First-principles data

MnCr2WO8 [Cmmm], (010) surface, 9.6 Å film by DFT-PBEsol (remark: not the ground state) → surface energy 0.59 J/m2
L21 HfNi2Al by DFT-PBEsol → density of states within about 0.4 eV of the Fermi level 0.667 states/eV per atom
SrPtPoO6(11-20) surface [P312], 8.1 Å slab by DFT (r2SCAN) (remark: doubtful: the cell isn't fully relaxed) → surface energy 1.38 J/m2
As2S2Se, P_{As} (site 2 of 2) in a sheet, 1 out of 8 by DFT (r2SCAN) → lattice constant a 9.660 Å, lattice constant b 11.65 Å, height between the outermost atoms 3.491 Å, mean distance from the doped site to its 3 nearest neighbours 2.200 Å, change in area per atom -0.360 %
In3AlSb4(11-20) surface [P3m1], 4.5 Å slab by hybrid DFT (HSE06) → surface energy 0.34 J/m2
Sr2PtPd3 [R-3m] by r2SCAN+D3(BJ)-ATM → density of states within about 0.4 eV of the Fermi level 0.419 states/eV per atom
Li8Pb3(110) surface [C2/m], 8.1 Å slab by hybrid DFT (HSE06) (remark: doubtful: it includes the strain energy of another functional's geometry) → surface energy 0.83 J/m2
delafossite CuGaO2 [R-3m], Mn substituting for Cu, 25% Mn by DFT (LDA) → net spin moment of the cell 4.098 μB, largest spin moment on one atom 4.084 μB
Th2N2S [P-3m1] by DFT (r2SCAN) → volume 19.4 Å³/atom
WAlO4(001) surface [P2_1/c], 10.0 Å slab by DFT (r2SCAN) → surface energy 1.42 J/m2
Pd3In [Pmmn] by hybrid DFT (HSE06) → density of states within about 0.2 eV of the Fermi level 0.281 states/eV per atom
NbW2Mo8 [C2/m] by SOGGA → density of states within about 0.4 eV of the Fermi level 0.555 states/eV per atom
Cd2SnSiAs4 [I-42m], neutral Cu_{i}, supercell size: 32 atoms by HSE12s → density of states within about 0.4 eV of the Fermi level 0.121 states/eV per atom
infinite-layer SrCuO2 [P4/mmm], W substituting for Cu, 1 in 8 by hybrid DFT (HSE06) → substitution energy -3.26 eV
NaAgF2(010) surface [R-3m], 9.8 Å slab by DFT (r2SCAN) → electron affinity 3.34 eV
Mg8Ni5PdCu2 [P2/m] by DFT (r2SCAN) → formation energy -0.14 eV/atom